Computed values

Formula	Case	Method	Remark	Lower limit of log10 of the uptake rate on H-terminated Si(110) over that on SiOCH (150 °C)	Lower limit of log10 of the uptake rate on H-terminated Si(110) over that on SiOCH (250 °C)	Lower limit of log10 of the uptake rate on H-terminated Si(110) over that on SiOCH (350 °C)	Upper limit of log10 of the uptake rate on H-terminated Si(110) over that on SiOCH (150 °C)	Upper limit of log10 of the uptake rate on H-terminated Si(110) over that on SiOCH (250 °C)	Upper limit of log10 of the uptake rate on H-terminated Si(110) over that on SiOCH (350 °C)
Si(110), with one H on each top Si atom versus methylated amorphous SiO2 (a model of SiOCH), with 2.8 Si-CH3 and 1.4 OH per nm²	initial uptake of tricarbonyl(2,3-dimethylbutadiene)ruthenium with no inhibitor, precursor pressure at the surface 10 Pa	transition-state theory on rev-vdW-DF2//r²SCAN+rVV10 (no better than guessing on published processes)	this method missed its lab check on sticking probabilities; first steps on ideal surfaces, not a film's selectivity; one patch of a glass that a learned potential made; the limits are for a further step that takes 1 s or no time; the slab may have a lower form; this approach missed its lab check on selectivity; uptake on SiOCH may be too low	-4.9	-3.8	-2.8	-2.9	0.2	0.9